Crystal, Case, Theory, Remark, Result
reduced-density amorphous InGaZnO₄ (ρ = 4.75 g cm⁻³), "Zn atom (bonded to 4 O at 1.91 to 2.15 Å), defect-free, melt-quenched sample 2", r²SCAN with semicore states, such values missed their lab check; a learned potential made the glass, C_Q(⁶⁷Zn) 45.8 MHz
CHCHC* dissociation into CHC* and CH* on Mo(321), -, harmonic transition-state theory on r²SCAN+rVV10//rev-vdW-DF2, the same calculation in rev-vdW-DF2 missed its lab check on barriers, base-10 logarithm of the forward reaction rate constant in s⁻¹ at 200 °C 3.9; base-10 logarithm of the forward reaction rate constant in s⁻¹ at 300 °C 5.5; base-10 logarithm of the forward reaction rate constant in s⁻¹ at 400 °C 6.7; log10 of the backward rate constant in site⁻¹ s⁻¹ at 300 °C and unit coverages 0.6
α-quartz SiO2(0001) with 9.7 geminal silanols per nm², "ordered monolayer of the aminosilane C22H49NSi (O-H* + R-SiMe2(NMe2) → O-SiMe2R* + HNMe2, R = octadecyl), 2.44 molecules per nm², 2 per cell", rev-vdW-DF2, -, "n(gauche) for the tail bonds 0 per cell; ⟨N_bonds⟩ (molecule–surface) 1 per molecule; avg. bond length, adsorbate Si to substrate O 1.70 Å"
amorphous HfO2 with 6.7 OH per nm², "reaction O-H* + PCl3 → O-PCl2* + HCl, 1.19 nm² cell, gas at 10 Pa", transition-state theory on HSE06-D3(BJ)//r²SCAN+rVV10, r2SCAN+rVV10 missed its lab check on sticking probabilities; one patch of a glass that a learned potential made; other bonds change too; with estimated vibrations, log10 of the rate constant from the adsorbed state in s⁻¹ at 250 °C 4.8
the reaction CH3CC* → CH2CC* + H* on Ru(10-11), -, r²SCAN+rVV10//rev-vdW-DF2, the same calculation in rev-vdW-DF2 missed its lab check, activation energy from the adsorbed reactant 0.62 eV
TiC(001)/P4mm-BaTiO₃(001)/TiC(001) capacitor under short-circuit boundary conditions, "16 cation planes thick, ending in TiO2 below and BaO above, rock-salt TiC strained to fit the film, abrupt single-domain model, polarized toward the top interface, planes counted from the interface that the polarization points away from", r²SCAN+rVV10, not checked against measurements; the electrode is strained by up to 8.2%, cation ⟨q_Bader⟩ in cation layer 7 2.29 e; cation ⟨q_Bader⟩ in cation layer 8 1.56 e; cation ⟨q_Bader⟩ in cation layer 9 2.29 e; cation ⟨q_Bader⟩ in cation layer 10 1.56 e; cation ⟨q_Bader⟩ in cation layer 11 2.29 e; cation ⟨q_Bader⟩ in cation layer 12 1.56 e
indium phosphide (InP), As dopant on an In site, HSE06, -, "E_ZPL (electron capture, initial charge +2) 0.81 eV; E_rel (e⁻ capture at q = +2) 0.27 eV; ⟨ħω⟩ (e⁻ capture, initial q = +2) 32 meV; HR factor S, lower limit (e⁻ capture, charge state +2) 8.6; configuration-coordinate crossing-point barrier for electron capture by the +2 charge state 0.26 eV; free-to-bound emission peak (radiative electron capture, initial q = +2) 0.54 eV"
perovskite SrHfO3, "(001) film at -2% biaxial strain, space group P21/m, pseudocubic axes a ≤ b, single domain at 0 K and fixed strain", PBEsol, not checked against measurements, minimum eigenvalue of the total (electronic + ionic) dielectric tensor 22.9; median eigenvalue of the static permittivity tensor ε_s 25.5; static relative permittivity ε_r (maximum principal value) 36.4